DFT results

gaseous Si(O)MeF, name: fluoro(methyl)oxosilicon by CCSD(T)//ωB97X-D3(BJ) (remark: not checked against measurements) => vertical ionization energy 11.13 eV, adiabatic ionization energy 10.57 eV, adiabatic electron affinity 0.76 eV, anion vertical detachment energy 1.77 eV
amorphous In-Ga-Zn oxide (In:Ga:Zn = 3:1:2), In atom (bonded to 5 O; 2.60 Å from the defect) at interstitial H (charge +1; as a hydroxyl; nearest metals Zn at 2.2 Å, Ga at 2.5 Å, In at 2.6 Å, In at 2.9 Å and In at 2.9 Å) by HSE06 on r²SCAN geometries (remark: such values missed their lab check, which had only other elements; a learned potential made the glass; the sign means little, as η is near 1) => quadrupole coupling C_Q of ¹¹⁵In 178 MHz
short-circuited Ti(0001)/wurtzite GaN(0001)/Ti(0001) capacitor, 8 cation planes thick, hcp Ti strained to fit the film, single domain by r²SCAN+rVV10 (remark: the same calculation in HSE06 missed its lab check; an electrode reconstructed; an interface reacted; carriers spilled into the film in r2SCAN+rVV10, so barriers and fields reflect a pinned band edge, not the interface; in GaN, electron barriers came out too high and hole barriers too low) => electron barrier (interface that the polarization points away from) -0.02 eV, electron barrier (interface that the polarization points toward) 1.29 eV, hole barrier (interface that the polarization points away from) 2.31 eV, hole barrier (interface that the polarization points toward) 1.00 eV
polar orthorhombic (Pca21) ZrO2 with Lu on 6.25% of the cation sites and Ta on 6.25% of the cation sites, stress-free, one quasi-random Zr28Lu2Ta2O64 cell by r2SCAN (remark: not checked against measurements) => Hill bulk modulus 202 GPa, Hill shear modulus 105 GPa
gas-phase reaction AlMe2(OEt) → AlHMe2 + MeCHO by ωB97M-V//PBE0-D3(BJ) (remark: not checked against measurements) => reaction enthalpy at 298 K 201.8 kJ/mol, Gibbs energy of reaction at 298 K and 1 bar 155 kJ/mol, Gibbs energy of reaction at 500 K and 1 bar 121 kJ/mol, Gibbs energy of reaction at 700 K and 1 bar 87 kJ/mol
a single Ru adatom on Ta(100) by PBEsol (remark: the same calculation in r2SCAN+rVV10 missed its lab check on barriers) => hopping diffusion barrier in the easiest direction 1.864 eV, barrier for exchange with a surface atom 2.207 eV
wurtzite AlN [P63mc], O on N's site next to interstitial H, charge 0, Cs symmetry, local vibrational mode: the 2nd highest of 3 by r2SCAN => isotope shift of the harmonic wavenumber (D in place of the defect's H) -421.8 cm-1, harmonic H/D wavenumber ratio (D in place of the defect's H) 1.381
Br loss from SeBr2⁺ to give SeBr⁺ in the gas phase by ωB97M-V//ωB97X-D3(BJ) (remark: not checked against measurements) => dissociation energy at 0 K 2.06 eV
molybdenite (MoS2) [P63/mmc], Pt_Mo by r²SCAN+rVV10 with HSE06 band edges (remark: such peaks were too low in GaN) => emission peak if radiative (electron capture at charge 0) 0.58 eV
the gas-phase dissociation SiH3(OAc) → SiH3 + OAc by r²SCAN-D4//ωB97X-D3(BJ) (remark: not checked against measurements) => bond dissociation energy at 0 K 4.36 eV
Si, B–vacancy pair moving on the Si sublattice, path: the lowest for long-range travel, charge -1 by r2SCAN (remark: a rival form or path lies close; this method missed its lab check) => migration volume (positive if pressure raises the barrier) -10.0 Å³, slope of the migration barrier with tensile biaxial strain in the (001) plane (minimum over orientations) 67 meV/%, slope of the migration barrier with tensile biaxial strain in the (001) plane (maximum over orientations) 95 meV/%, slope of the migration barrier with tensile strain under uniaxial stress along [110] (minimum over orientations) -88 meV/%, slope of the migration barrier with tensile strain under uniaxial stress along [110] (maximum over orientations) 178 meV/%
SiO2/Si(111) stack, interface index 2 by r2SCAN (remark: one small model of the interface; the same calculation in HSE06 missed its lab check) => valence band offset (VBM of Si less that of amorphous SiO2) 3.06 eV, conduction band offset (CBM of amorphous SiO2 less that of Si) 2.55 eV
amorphous Ta2O5 film surface with an areal OH density of 4.7/nm², reaction Hf(OtBu)4 → Hf(OtBu)3* + OtBu* (Hf(OtBu)4 = tetrakis(tert-butoxo)hafnium), lateral cell area: 1.27 nm² by ωB97M-V//r²SCAN+rVV10 (remark: not checked against measurements; one patch of a glass that a learned potential made; the slab has a lower form) => reaction energy (from the separated reactants to the adsorbed products) -2.34 eV
amorphous InGaZnO4 with a low mass density of 5.24 g cm⁻³, O atom (bonded to 2 In and 2 Zn at 1.97 to 2.23 Å), pristine, quenched model 4 by r²SCAN with semicore states (remark: such values missed their lab check; a learned potential made the glass) => quadrupole coupling C_Q of ¹⁷O -2.02 MHz
wurtzite-type Al0.67Sc0.33N with indium substituted on 2.08% of the cation sites, stress-free, Al31Sc16InN48 SQS supercell, one configuration, monodomain by LDA (remark: not checked against measurements) => piezoelectric constant e33 2.81 C/m², piezoelectric constant e31 -0.81 C/m², piezoelectric constant e15 -0.27 C/m², piezoelectric constant e31,f of a clamped film -2.92 C/m²
isolated slab with 5 metal-atom layers built from bulk P21/c Hf0.5Zr0.5O2 in the (-111) orientation, Hf planes alternating with Zr planes, no capping or adsorbates by PBEsol on r²SCAN+rVV10 geometries (remark: not checked against measurements) => surface energy (mean of both faces) 1.13 J/m², energy relative to the bulk monoclinic (P21/c) phase 309.2 meV per cation, magnitude of the difference between its faces' vacuum levels 0.00 eV
AbA/CaC/AbA/BaB-stacked 4-layer WS2, stacking notation starts at the bottom, capitals mark anions by HSE06-D3(BJ) on r²SCAN+rVV10 geometries (remark: not checked against measurements) => electrostatic potential step (vacuum above minus below) -1.0 mV, out-of-plane 2D polarization (positive upward) -0.009 pC/m
HfSi [Pnma], interstitial Hf by RPBE + transition-state theory with r²SCAN vibrations (remark: the same calculation in r2SCAN missed its lab check on diffusion in compounds; its lowest form is Hf on Si's site plus Si interstitial; a lower path may exist) => log10 of the defect's own diffusion coefficient in cm²/s at 300 °C (along a) -19.2
BHF* → BH* + F* on Mo(111) by harmonic transition-state theory on rev-vdW-DF2 (remark: this method missed its lab check on barriers) => log10 of the forward rate constant in s⁻¹ (200 °C) 9.4, log10 of the forward rate constant in s⁻¹ (300 °C) 10.0, log10 of the forward rate constant in s⁻¹ (400 °C) 10.5, log10 of the backward rate constant in s⁻¹ (300 °C, per site at unit coverages) 5.7
gas-phase reaction [GaMe2(OAc)]2 → 2 GaMe2(OAc) by a collision-limit estimate on r²SCAN-D4//PBE0-D3(BJ) (remark: not checked against measurements) => log10 of an upper bound on the high-pressure rate constant in s⁻¹ (200 °C) 11.1, log10 of an upper bound on the high-pressure rate constant in s⁻¹ (300 °C) 12.5
decomposition of adsorbed CH2CO to adsorbed CH2 and adsorbed CO on the Ru(0001) surface by harmonic transition-state theory on RPBE//rev-vdW-DF2 (remark: no saddle, as the path falls straight to the products) => log10 of the forward rate constant in s⁻¹ (200 °C) 11.8, log10 of the forward rate constant in s⁻¹ (300 °C) 12.1, log10 of the forward rate constant in s⁻¹ (400 °C) 12.4, log10 of the backward rate constant in s⁻¹ (300 °C, per site at unit coverages) 2.8, log10 of the reaction probability per collision from the gas (300 °C) 0.0
non-crystalline Si3N4 with 4.3 surface NH2 and 4.3 surface NH per square nanometer, reaction hexyne → C6H10* (in which the surface's Si-N bond parts; hexyne = 3-hexyne), lateral cell area: 1.16 nm² by ωB97M-V//r²SCAN+rVV10 (remark: r2SCAN+rVV10 missed its lab check on barriers; its edge-sharing tetrahedra may be unusually reactive; one patch of a glass that a learned potential made; the adsorbed and transition states count from slightly different forms of the surface; the reference surface relaxed to a lower form; the slab has a lower form; the surface rearranged as it relaxed) => activation barrier (from the adsorbed state) 2.19 eV
wurtzite-type AlN with lutetium substituted on 8.33% of the cation sites, fully relaxed, single Al44Lu4N48 SQS by PBEsol => longitudinal sound speed along c at open circuit 9.09 km/s
polar o-phase (Pca21) ZrO2 (111) film with 5 layers of metal ions and vacuum on both sides, polar axis ∥ c, double-sided H2O adsorption at 2 per 46 Å² per face by PBEsol on r²SCAN+rVV10 geometries (remark: not checked against measurements; it may have no barrier to the lower form; sensitive to the arrangement of H; only metastable) => vacuum level at the polarization's positive face minus that at its negative face -1.15 eV
dissociation of adsorbed BO into adsorbed B and adsorbed O on the Si-terminated (111) surface of C54 TiSi2 by optB88-vdW//rev-vdW-DF2 (remark: the same calculation in rev-vdW-DF2 missed its lab check; the surface itself rearranges) => activation barrier from the adsorbed reactant 0.99 eV
one Ne atom on free-standing pristine monolayer 1T-PtSe2, saddle-point configuration for penetration by HSE06-D3(BJ) on r²SCAN+rVV10 geometries (remark: bonds of the sheet break open) => calculated gap between the filled and empty levels at Γ (in a periodic sheet of 48 atoms) 0.99 eV
F⁻ + AlHCl⁺ ion-pair channel of gas-phase AlHFCl under electron impact by r²SCAN-D4//ωB97X-D3(BJ) (remark: not checked against measurements) => thermochemical threshold energy at 0 K 10.88 eV
hydrolysis of the Si-Si bond in SiH2(OH)-Si(OH)3 (a cluster model of silicon) in aqueous solution, associative reaction in pure water with 3 more waters included explicitly, alternative to the lowest route found by ωB97M-V/SMD//B3LYP-D4 (remark: this method missed its lab check) => Gibbs energy barrier at 25 °C (largest rise from the reactants or any minimum reached first) 116.6 kJ/mol
the gas-phase reaction Ru(C2H5)Cp(CO)2 + B(OH)(OSiH3)2 → Ru(OB(OSiH3)2)Cp(CO)2 + C2H6, second reactant: a molecular model of boron's hydroxyl; surface modeled: silica by PBE0-D3(BJ)//ωB97X-D3(BJ) (remark: not checked against measurements) => transition-state enthalpy at 298 K (relative to the separated reactants, singlet path, step 1 of 2) 140.5 kJ/mol
amorphous oxide of In and Zn in the atomic ratio 1:3, Zn atom (neighbours O at 1.98, 1.99, 2.00 and 2.01 Å; nearest metal Zn at 2.81 Å), pristine, quenched model 4 by HSE06 ΔSCF on r²SCAN geometries (remark: not checked against measurements; a learned potential made the glass) => core-level Zn 2p binding-energy shift (relative to its element's mean in the defect-free film) -0.29 eV
amorphous oxide of Ga and Zn in the atomic ratio 1:1, Zn atom (bonded to 4 O; 3.83 Å from the defect) at an O vacancy (charge 0; the missing O was bonded to 2 Ga and 2 Zn; nearest metals Ga at 1.4 Å, Ga at 1.6 Å, Zn at 2.3 Å, Zn at 2.8 Å and Zn at 2.9 Å) by HSE06 on r²SCAN geometries (remark: such values missed their lab check; a learned potential made the glass) => quadrupole coupling C_Q of ⁶⁷Zn -18.0 MHz
N on O's site in amorphous Ga-Zn oxide (Ga:Zn = 2:1), at an O site originally bonded to Ga at 1.83 Å, Ga at 1.94 Å, Zn at 2.09 Å by HSE06 (relaxed in HSE06) (remark: a learned potential made the glass; not checked against measurements, and a related check on crystals missed; one site in one model) => reaction energy of filling the O vacancy (negative if favourable) (from ½N2, charge 0 when empty and -1 when filled, Fermi level at the conduction band minimum) -0.21 eV, reaction energy of filling the O vacancy (negative if favourable) (from ½N2, charge +2 when empty and -1 when filled, Fermi level at the conduction band minimum) -1.64 eV